DFT results

Q: What does r²SCAN give for a single H atom inserted into amorphous Ni₅₀Zr₅₀ (before zero-point correction, for one supercell, atom in its lowest-energy position 2.03 Å, 2.05 Å, 2.11 Å and 2.12 Å from four nearby Zr atoms) (remark: this method missed its lab check on diffusion barriers; the glass itself settled at a site, which makes this unsure; a learned potential made the glass)?
A: The solution energy at the most stable site (per atom, from H2 gas) is -0.92 eV.

Q: What does RPBE on rescaled r²SCAN geometries give for an extra C atom in amorphous Ta2N (in one cell, at the most stable site, with nearby atoms Ta 2.11, Ta 2.17, Ta 2.21, Ta 2.28, Ta 2.33, Ta 2.51 Å away, without zero-point energy) (remark: not checked against measurements; a learned potential made the glass)?
A: The solution energy at the most stable site (per atom, from diamond) is -1.56 eV.

Task: estimate the PBEsol on rescaled r²SCAN geometries result for a single O atom inserted into amorphous Ta₇₅Si₂₅ (in one cell, at the most stable site, with nearby atoms Ta 2.13, Ta 2.17, Ta 2.19, Ta 2.21, Ta 2.22, Ta 2.47 Å away, without zero-point energy) (remark: not checked against measurements; a learned potential made the glass).
Answer: solution energy at the most stable site (per atom, from triplet O2 gas) -4.08 eV

Task: estimate the r²SCAN result for a single H atom inserted into amorphous WSi₂ (in one cell, at the most stable site, with nearby atoms W 1.84, W 1.92, Si 2.27 Å away, without zero-point energy) (remark: not checked against measurements; a cell of the glass isn't fully settled; a learned potential made the glass).
Answer: solution energy at the most stable site (per atom, from H2 gas) 0.07 eV

Task: estimate the RPBE on rescaled r²SCAN geometries result for a single O atom inserted into amorphous Ta₄N (before zero-point correction, for one supercell, atom in its lowest-energy position 2.02 Å, 2.05 Å, 2.09 Å and 2.14 Å from four nearby Ta atoms) (remark: not checked against measurements; a most stable site has a host atom moved to another place, and a lower one may have been missed; a learned potential made the glass).
Answer: solution energy at the most stable site (per atom, from triplet O2 gas) -3.67 eV

Q: What does RPBE on rescaled r²SCAN geometries give for a single Cl atom inserted into amorphous MoN (in one cell, at the most stable site, with nearby atoms Mo 2.45, Mo 2.46, Mo 2.52, Mo 2.63, N 2.67, N 2.67 Å away, without zero-point energy) (remark: not checked against measurements; a most stable site has a host atom moved to another place, and a lower one may have been missed; a learned potential made the glass)?
A: The solution energy at the most stable site (per atom, from Cl2 gas) is 0.41 eV.

Q: What does RPBE on rescaled r²SCAN geometries give for an extra Cl atom in amorphous Ta36Si14N50 (mean over cells, without zero-point energy) (remark: not checked against measurements; a most stable site has a host atom moved to another place, and a lower one may have been missed; the glass itself settled at a site, which makes this unsure; a learned potential made the glass)?
A: The solution energy at the most stable site (per atom, from Cl2 gas) is -0.33 eV.

Task: estimate the PBEsol on rescaled r²SCAN geometries result for a single H atom inserted into amorphous Ta₃₆Si₁₄N₅₀ (in one cell, at the most stable site, with nearby atoms Ta 1.85, Ta 1.86, N 2.39 Å away, without zero-point energy) (remark: not checked against measurements; a learned potential made the glass).
Answer: solution energy at the most stable site (per atom, from H2 gas) -0.80 eV

Q: What does r²SCAN give for an extra O atom in amorphous MoN (in one cell, at the most stable site, with nearby atoms Mo 2.10, Mo 2.12, Mo 2.21, Mo 2.25, Mo 2.37 Å away, without zero-point energy) (remark: not checked against measurements; a most stable site has a host atom moved to another place, and a lower one may have been missed; a learned potential made the glass)?
A: The solution energy at the most stable site (per atom, from triplet O2 gas) is -3.11 eV.

Q: What does r²SCAN give for a single Cl atom inserted into amorphous Ta₂N (before zero-point correction, for one supercell, atom in its lowest-energy position 2.44 Å, 2.46 Å, 2.50 Å and 2.72 Å from four nearby Ta atoms) (remark: not checked against measurements; a cell of the glass isn't fully settled; a learned potential made the glass)?
A: The solution energy at the most stable site (per atom, from Cl2 gas) is -0.78 eV.

Task: estimate the RPBE on rescaled r²SCAN geometries result for a single N atom inserted into amorphous Ta₂N (in one cell, at the most stable site, with nearby atoms Ta 2.08, Ta 2.09, Ta 2.10, Ta 2.18, Ta 2.28 Å away, without zero-point energy) (remark: not checked against measurements; a learned potential made the glass).
Answer: solution energy at the most stable site (per atom, from N2 gas) -1.70 eV

Task: estimate the PBEsol on rescaled r²SCAN geometries result for a single O atom inserted into amorphous Ta₄N₅ (single cell, lowest-energy site, Ta neighbors at 1.96, 2.12 and 2.14 Å, no ZPE) (remark: not checked against measurements; a most stable site has a host atom moved to another place, and a lower one may have been missed; a learned potential made the glass).
Answer: solution energy at the most stable site (per atom, from triplet O2 gas) -4.32 eV

Task: estimate the PBEsol on rescaled r²SCAN geometries result for an extra H atom in amorphous Mo2C (in one cell, at the most stable site, with nearby atoms Mo 1.97, Mo 2.01, Mo 2.07, Mo 2.07, Mo 2.08, Mo 2.14 Å away, without zero-point energy) (remark: not checked against measurements; a learned potential made the glass).
Answer: solution energy at the most stable site (per atom, from H2 gas) -0.39 eV

Q: What does RPBE on rescaled r²SCAN geometries give for an extra C atom in amorphous TiSi (in one cell, at the most stable site, with nearby atoms Si 1.84, Ti 2.04, Ti 2.09, Ti 2.19, Ti 2.20, Ti 2.32 Å away, without zero-point energy) (remark: not checked against measurements; a learned potential made the glass)?
A: The solution energy at the most stable site (per atom, from diamond) is -0.62 eV.

Task: estimate the PBEsol on rescaled r²SCAN geometries result for an extra O atom in amorphous Ta2N (in one cell, at the most stable site, with nearby atoms Ta 1.99, Ta 2.14, Ta 2.36 Å away, without zero-point energy) (remark: not checked against measurements; a most stable site has a host atom moved to another place, and a lower one may have been missed; a learned potential made the glass).
Answer: solution energy at the most stable site (per atom, from triplet O2 gas) -3.70 eV

Q: What does RPBE on rescaled r²SCAN geometries give for an extra F atom in amorphous WN (in one cell, at the most stable site, with nearby atoms W 2.15, W 2.15, W 2.26, N 2.39, N 2.41, N 2.41 Å away, without zero-point energy) (remark: not checked against measurements; a learned potential made the glass)?
A: The solution energy at the most stable site (per atom, from F2 gas) is -2.04 eV.

Task: estimate the r²SCAN result for a single H atom inserted into amorphous WN (single cell, lowest-energy site, N neighbors at 1.03, 2.38 and 2.49 Å, no ZPE) (remark: not checked against measurements; a learned potential made the glass).
Answer: solution energy at the most stable site (per atom, from H2 gas) -0.38 eV

Q: What does r²SCAN give for a single Cl atom inserted into amorphous Ti₃₅Si₂₂N₄₃ (in one cell, at the most stable site, with nearby atoms Si 2.29, Ti 2.65, Ti 2.82, Ti 2.87, Ti 3.01, Ti 3.35 Å away, without zero-point energy) (remark: not checked against measurements; a most stable site has a host atom moved to another place, and a lower one may have been missed; a learned potential made the glass)?
A: The solution energy at the most stable site (per atom, from Cl2 gas) is -0.75 eV.

Task: estimate the RPBE on rescaled r²SCAN geometries result for a single F atom inserted into amorphous Ti₃₇Al₂₇C₃₆ (single cell, lowest-energy site, Al neighbors at 1.77, 1.81 and 2.56 Å, no ZPE) (remark: not checked against measurements; a learned potential made the glass).
Answer: solution energy at the most stable site (per atom, from F2 gas) -3.65 eV

Task: estimate the RPBE on rescaled r²SCAN geometries result for an extra Cl atom in amorphous Ru50Ta50 (in one cell, at the most stable site, with nearby atoms Ta 2.48, Ru 2.49, Ta 2.49, Ta 2.51, Ta 2.59 Å away, without zero-point energy) (remark: not checked against measurements; a learned potential made the glass).
Answer: solution energy at the most stable site (per atom, from Cl2 gas) 1.22 eV

Task: estimate the r²SCAN result for a single H atom inserted into amorphous Ta₅₀N₃₂O₁₈ (in one cell, at the most stable site, with nearby atoms Ta 1.94, Ta 1.97, O 2.28 Å away, without zero-point energy) (remark: not checked against measurements; a learned potential made the glass).
Answer: solution energy at the most stable site (per atom, from H2 gas) -0.52 eV

Task: estimate the RPBE on rescaled r²SCAN geometries result for an extra O atom in amorphous Ru70Ta30 (in one cell, at the most stable site, with nearby atoms Ta 2.10, Ta 2.16, Ta 2.16, Ta 2.18, Ru 2.28 Å away, without zero-point energy) (remark: not checked against measurements; a most stable site has a host atom moved to another place, and a lower one may have been missed; a learned potential made the glass).
Answer: solution energy at the most stable site (per atom, from triplet O2 gas) -2.21 eV

Task: estimate the r²SCAN result for a single O atom inserted into amorphous Ru₅₀Ta₅₀ (not ZPE-corrected, mean across cells) (remark: not checked against measurements; a learned potential made the glass).
Answer: solution energy at the most stable site (per atom, from triplet O2 gas) -3.44 eV

Task: estimate the PBEsol on rescaled r²SCAN geometries result for an extra O atom in amorphous Ru72B28 (in one cell, at the most stable site, with nearby atoms Ru 1.98, Ru 1.98, Ru 2.01, Ru 2.02 Å away, without zero-point energy) (remark: not checked against measurements; a learned potential made the glass).
Answer: solution energy at the most stable site (per atom, from triplet O2 gas) -0.58 eV